[r2SCAN+rVV10] Ti6K2O12S (No. 12): computed band gap volume deformation potential = 0.59 eV, pressure coefficient of the energy gap (dE_g/dp) = -15.4 meV per GPa, computed dE_g^dir/d ln V = 0.59 eV
[r2SCAN meta-GGA] GaMnAg2O4 (No. 12): computed band gap volume deformation potential = -0.35 eV, pressure coefficient of the energy gap (dE_g/dp) = 2.5 meV per GPa, computed dE_g^dir/d ln V = -0.49 eV, relative increase in magnetic moments upon 1% volume expansion = 0.23 %
[r2SCAN+rVV10] ScRb2SbSe4 (No. 10): computed band gap volume deformation potential = -0.39 eV, pressure coefficient of the energy gap (dE_g/dp) = 9.1 meV per GPa, computed dE_g^dir/d ln V = -0.73 eV